First-principles data

crystal & symmetry & theory & result \\
\hline
Ti$_{4}$C$_{3}$ & R-3m, no. 166 & r²SCAN & interband ε$_{2}$ at 3 eV 15; interband ε$_{2}$ at 5 eV 8.9 \\
PdPt$_{2}$Bi & Imma, no. 74 & r²SCAN & interband ε$_{2}$ at 0.5 eV 48; interband ε$_{2}$ at 0.75 eV 42; interband ε$_{2}$ at 1 eV 42; interband ε$_{2}$ at 1.25 eV 40; interband ε$_{2}$ at 1.5 eV 36; interband ε$_{2}$ at 2 eV 31 \\